Simulation summary

TPSS gives ordered Mg0.625Cd0.375S in P-42m, No. 111 a calculated minimum direct energy gap of 2.620 eV.